Calculated properties

PBEsol ΔSCF on r2SCAN+rVV10 geometries predicts that a Si atom (in C8H20N2Si; bonded to 2 N, and to O and 2 Ru of the surface) of reacted SiH2(NEt2)2 (split into C8H20N2Si (on O and Ru) and 2 × H (on Ru)) on Ru(0001), with a quarter layer of O in hcp hollows (2×2) (coverage 0.57 per nm²) (remark: not checked against measurements; other products may be lower) has a core-level Si 2p3/2 binding-energy shift (relative to Si bonded to 2 H and 2 N in gaseous SiH2(NEt2)2, after adding the adsorbate-free surface's work function) of -0.03 eV.

PBEsol ΔSCF on r2SCAN+rVV10 geometries gives a Si atom (in C3H9OSi; bonded to O and 3 C) of reacted SiMe3(OH) (split into C3H9OSi (on Hf) and H (on O)) on bare, unpassivated (-111) surface of the monoclinic polymorph of HfO<sub>2</sub> (coverage 0.76 per nm²) (remark: not checked against measurements; other products may be lower) a core-level Si 2p3/2 binding-energy shift (relative to Si bonded to O and 3 C in gaseous SiMe3(OH)) of -1.05 eV.

PBEsol ΔSCF on r2SCAN+rVV10 geometries predicts that a Si atom (in SiH3; bonded to 3 H, and to S of the surface) of the adsorbed product of the step S-H* + SiH3(NiPr2) → S-SiH3* + HNiPr2 on zinc-blende ZnS(110) with one H<sub>2</sub>S per top-layer Zn, one third dissociated to SH + H (coverage 0.82 per nm²) (remark: not checked against measurements; the surface is metastable, as it has a lower form; the product may have lower forms) has a ΔBE(Si 2p3/2) vs. Si bonded to 3 H and N in SiH<sub>3</sub>(NiPr<sub>2</sub>)(g) of -0.98 eV.

PBEsol ΔSCF on r2SCAN+rVV10 geometries gives a Si atom (in C2H6ClO3Si; bonded to O, C and Cl, and to O of the surface) of the adsorbed product of the step O-SiMe2Cl* + O3 → O-SiMeCl(OOOMe)* (earlier: SiMe2Cl2 binds at O-H and loses Cl as HCl) on α-cristobalite SiO2(101) with 4.9 single silanols per nm² (coverage 0.61 per nm²) (remark: not checked against measurements; the product may have lower forms) a core-level Si 2p3/2 binding-energy shift (relative to Si bonded to 2 C and 2 Cl in gaseous SiMe2Cl2) of 0.02 eV.

r2SCAN ΔSCF on r2SCAN+rVV10 geometries gives a Si atom (in Cl5Si2; bonded to 2 Cl and Si, and to O of the surface) of the adsorbed product of the step O-H* + Si2Cl6 → O-Si(SiCl3)Cl2* + HCl (SiCl3 = trichlorosilyl) on GaN(0001) slab with a mixed top termination of 75% Ga–OH and 25% Ga–H<sub>2</sub>O (coverage 0.95 per nm²) (remark: not checked against measurements; the slab has an unscreened polarization field; the surface is metastable, as it has a lower form; the product may have lower forms) a Si 2p3/2 XPS chemical shift referenced to the Si atom bonded to Si and 3 Cl in the free Si<sub>2</sub>Cl<sub>6</sub> molecule of -2.02 eV, an initial-state contribution to the Si 2p3/2 core-level shift relative to Si bonded to 3 Cl and Si in gas-phase Si<sub>2</sub>Cl<sub>6</sub> of -1.06 eV and a relaxation contribution to the Si 2p3/2 chemical shift, referenced to silicon bonded to 3 Cl and one Si in the free Si<sub>2</sub>Cl<sub>6</sub> molecule of -0.96 eV.

r2SCAN ΔSCF on r2SCAN+rVV10 geometries gives a Si atom (bonded to 3 H and Si) of intact adsorbed Si2H6 on bare monoclinic ZrO2(-111) (coverage 0.75 per nm²) (remark: not checked against measurements; at best metastable, as a reacted form is lower) a Si 2p3/2 XPS chemical shift referenced to the Si atom bonded to Si and 3 H in the free Si<sub>2</sub>H<sub>6</sub> molecule of -1.90 eV, an initial-state contribution to the Si 2p3/2 core-level shift relative to Si bonded to 3 H and Si in gas-phase Si<sub>2</sub>H<sub>6</sub> of -0.35 eV and a relaxation contribution to the Si 2p3/2 chemical shift, referenced to silicon bonded to 3 H and one Si in the free Si<sub>2</sub>H<sub>6</sub> molecule of -1.55 eV.

RPBE ΔSCF on r2SCAN+rVV10 geometries predicts that a Si atom (in C4H10NSi; bonded to N, and to 3 Rh of the surface) of reacted SiH3(NEt2) (split into C4H10NSi (on Rh) and 3 × H (on Rh)) on bare Rh(111) (coverage 1.01 per nm²) (remark: not checked against measurements; other products may be lower) has a core-level Si 2p3/2 binding-energy shift (relative to Si bonded to 3 H and N in gaseous SiH3(NEt2), after adding the adsorbate-free surface's work function) of -2.12 eV.

r2SCAN ΔSCF on r2SCAN+rVV10 geometries gives a Si atom (in H2ISi; bonded to 2 H and I, and to As of the surface) of reacted SiH2I2 (split into H2ISi (on As) and I (on Ga)) on clean GaAs(110) slab (coverage 0.74 per nm²) (remark: not checked against measurements; other products may be lower) a ΔBE(Si 2p3/2) vs. Si bonded to 2 H and 2 I in SiH<sub>2</sub>I<sub>2</sub>(g) of -1.85 eV, a Si 2p3/2 core-level shift in the initial-state approximation, referenced to Si with 2 H and 2 I bonded neighbours in gaseous SiH<sub>2</sub>I<sub>2</sub> of 0.10 eV and a final-state (relaxation) contribution to the Si 2p3/2 binding-energy shift vs Si bound to 2 H and 2 I in gaseous SiH<sub>2</sub>I<sub>2</sub> of -1.95 eV.